According to HSE06 hybrid DFT, the (11-20) surface of InBP2 (R3m) (3.6 Å film) (remark: doubtful: this k-mesh is coarse for a metal) has an ionization potential (IP) of 5.66 eV.
According to HSE06+D3(BJ), a 2D sheet of ThSe₂Cl₂ (C2/m, no. 12) (number of layers: 1) has an ionization potential (IP) of 6.57 eV.
According to HSE06 hybrid DFT, a (010) film of BeZnTe2 (about 8 Å thick ({11-20} on the underlying hexagonal axes)) has an ionization potential (IP) of 5.93 eV.
At the N12 level, the (112̄0) surface of CuBaSb (P6₃/mmc, no. 194) (slab thickness = 6.8 Å) shows an ionization potential (IP) of 3.13 eV.